La2Fe4Co13 in R3m by r2SCAN => average La Bader charge 1.43 e, average Fe Bader charge 0.11 e, average Co Bader charge -0.25 e